{"compound": "Ta", "space_group": "Im-3m", "system": "Ru on Ta's site next to a vacancy of Ta, in the lowest form on its migration path", "method": "RPBE", "remark": "the same calculation in PBEsol missed its lab check", "Ω_rel [Å^3]": -13.8}